First-principles data

1. Ba2MgMoO6 in #225, (110) face, top layer 2 O, then Ba2MgMoO2, from the bulk band edges: HSE06 hybrid DFT conduction band minimum below the vacuum level 3.4 eV
2. cubic O3SrZr in #221, (210) face, top layer a half-occupied layer of SrO, then ZrO2, from the bulk band edges: r2SCAN meta-GGA conduction band minimum below the vacuum level 0.8 eV
3. alpha-AgGaO2 in #166, point defect V(O) (q = 0), in the oxygen-rich limit: r2SCAN meta-GGA ΔEf 4.1 eV
4. PbSnTe2 in #166, (10-11) face, top layer a half-occupied layer of Sn, then Te, from the bulk band edges: HSE06 hybrid DFT conduction band minimum below the vacuum level 3.8 eV
5. AsPRb2Zn2 in #187, point defect C(P): r2SCAN+rVV10 with HSE06 band edges (remark: further charges may be stable) unpaired electron number in the q = 0 state 1, unpaired electron number in the q = -1 state 0.00
6. N2OZr6 in #58, (001) face, top layer a half-occupied layer of Zr2O, then Zr2N: r2SCAN meta-GGA direction-averaged surface stress (tensile positive) 1.2 N/m
7. BaFeLa2S5 in #140, (101) face, top layer a half-occupied layer of S, then La: r2SCAN meta-GGA surface energy 0.8 J/m^2
8. tetragonal Er2Ge2O7, point defect N(O), on the 8b lattice site at 0.06, 0.66, 0.18: r2SCAN with HSE06 band edges full width at half maximum of the emission band at 300 K for electron capture at charge 0 0.70 eV